First-principles data

Crystal; Case; Functional; Remark; Result
F-containing a-HfO2 after O → 2 F exchange at 3.3 O/nm² (rearranged structure); 1.20 nm² cell; r²SCAN+rVV10; "a rebuilt layer, which a real surface needn't reach; one patch of a glass that a learned potential made; the slab may be too thin"; "mean Bader charge of added F bonded to 1 Hf -0.69 e; mean F-Hf bond length for added F bonded to 1 Hf 1.899 Å"
initially bare wurtzite ZnO(10-10), after adsorbing 17.9 H per nm²; 1.34 nm² cell; r²SCAN+rVV10; a rebuilt layer, which a real surface needn't reach; "mean Bader charge of added H bonded to 1 O 0.60 e; mean H-O bond length for added H bonded to 1 O 0.971 Å"
pristine AlN(10-10) after adsorption of 1.1 HF/nm²; 0.93 nm² cell; r²SCAN+rVV10; -; "mean Bader charge of added H bonded to 1 N 0.36 e; mean H-N bond length for added H bonded to 1 N 1.022 Å"
Si0.5Ge0.5(100)-(2×1) with one H per dimer atom, after adsorption of 1.6 HCl per nm²; 1.23 nm² cell; r²SCAN+rVV10; "a rebuilt layer, which a real surface needn't reach; one random arrangement of the alloy"; "mean Bader charge of added H bonded to 1 Si -0.67 e; mean H-Si bond length for added H bonded to 1 Si 1.493 Å"
S-covered NiAl(110) at a coverage of 17.3 S atoms/nm², starting from the clean surface; 0.92 nm² cell; r²SCAN+rVV10; "a rebuilt layer, which a real surface needn't reach; r2SCAN+rVV10's magnetism here may be an artefact"; "mean Bader charge of added S bonded to 2 Al -1.50 e; mean S-Al bond length for added S bonded to 2 Al 2.189 Å"
α-quartz SiO2(0001) with 9.7 geminal silanols per nm², after replacing 6.3 OH per nm² by F; 1.44 nm² cell; r²SCAN+rVV10; -; "mean Bader charge of added F bonded to 1 Si -0.86 e; mean F-Si bond length for added F bonded to 1 Si 1.573 Å"
initially unpassivated aluminum (111) surface with sulfur adsorbed to an areal density of 10.9 atoms/nm²; 0.83 nm² cell; r²SCAN+rVV10; a rebuilt layer, which a real surface needn't reach; "mean Bader charge of added S bonded to 3 Al -1.59 e; mean S-Al bond length for added S bonded to 3 Al 2.348 Å"
initially bare Ge(100), with buckled dimers (p(2×2)), after adsorbing 6.3 H per nm²; 1.28 nm² cell; r²SCAN+rVV10; -; "mean Bader charge of added H bonded to 1 Ge -0.31 e; mean H-Ge bond length for added H bonded to 1 Ge 1.539 Å"
NH2/NH-terminated a-Si3N4 with 5.2 HCl/nm² adsorbed (rearranged structure); 1.16 nm² cell; r²SCAN+rVV10; "a rebuilt layer, which a real surface needn't reach; one patch of a glass that a learned potential made"; "mean Bader charge of added H bonded to 1 N 0.45 e; mean H-N bond length for added H bonded to 1 N 1.032 Å"
pristine GaAs(110) after adsorption of 2.2 HF/nm²; 1.35 nm² cell; r²SCAN+rVV10; -; "mean Bader charge of added F bonded to 1 Ga -0.75 e; mean F-Ga bond length for added F bonded to 1 Ga 1.777 Å"
m-ZrO2(-111), initially bare, θ(HBr) = 5.3 nm⁻²; 1.33 nm² cell; r²SCAN+rVV10; a rebuilt layer, which a real surface needn't reach; "mean Bader charge of added Br bonded to 1 Zr -0.66 e; mean Br-Zr bond length for added Br bonded to 1 Zr 2.732 Å"
initially unpassivated platinum (111) surface with oxygen adsorbed to an areal density of 1.2 atoms/nm²; 0.80 nm² cell; r²SCAN+rVV10; r2SCAN+rVV10's magnetism here may be an artefact; "mean Bader atomic charge qB of added fcc-site O bonded to 3 neighboring Pt -0.75 e; avg. O-Pt bond length (fcc hollow, added O bonded to 3 Pt) 2.022 Å"
rearranged bare (010)-oriented beta-Ga2O3 surface that has adsorbed 0.7 × 10¹⁴ HCl molecules/cm²; 1.37 nm² cell; r²SCAN+rVV10; a rebuilt layer, which a real surface needn't reach; "mean Bader charge of added Cl bonded to 2 Ga -0.63 e; mean Cl-Ga bond length for added Cl bonded to 2 Ga 2.386 Å"
initially bare cubic TaN(100), after replacing 5.2 N per nm² by 3 Cl each; 0.77 nm² cell; r²SCAN+rVV10; "a rebuilt layer, which a real surface needn't reach; r2SCAN+rVV10's magnetism here may be an artefact; the slab may be too thin; the starting surface has a lower form"; "average net charge from Bader analysis per added Cl atom coordinated by 2 Ta and located over 0.6 Å lower than at least one of them -0.65 e; mean length of the bonds from added Cl to its Ta neighbours (2 bonded, one or more over 0.6 Å higher than the Cl) 2.484 Å"
monolayer MoS2, after adsorbing 2.9 H per nm²; 1.40 nm² cell; r²SCAN+rVV10; -; "mean Bader charge of added H bonded to 3 Mo -0.30 e; mean H-Mo bond length for added H bonded to 3 Mo 1.903 Å"
H-covered InP(110) at a coverage of 12.2 H atoms/nm², starting from the clean surface; 1.47 nm² cell; r²SCAN+rVV10; a rebuilt layer, which a real surface needn't reach; "mean Bader charge of added H bonded to 1 In -0.36 e; mean H-In bond length for added H bonded to 1 In 1.733 Å"